Compound, Space group, Functional, Compression modulus [GPa]
PtGe64, R-3m, PBEsol, 66
trigonal RbK2SmV2O8, "P-3m1, trigonal", r2SCAN, 48
trigonal BaMg2Sb2, "P-3m1, trigonal", r2SCAN+rVV10, 41
cubic Tl3TaSe4, "I-43m, cubic", r2SCAN, 23
hexagonal RhTa3S6, "P6322, hexagonal", r2SCAN+rVV10, 116
orthorhombic Sm3Pd2Ge3, "Cmcm, orthorhombic", r2SCAN, 87
CaCTeO5, Pbca, r2SCAN, 62
tetragonal Ta2Cu, "I4/mcm, tetragonal", PBEsol, 217